DFT results

We ran PBEsol on Mg₄Hf₄CuAg₃Zn₄ in P4̄3m, no. 215 and found that its enthalpy of mixing ΔH_mix from the F4̄3m end members MgHfCuZn and MgHfAgZn is -0.448 meV per atom.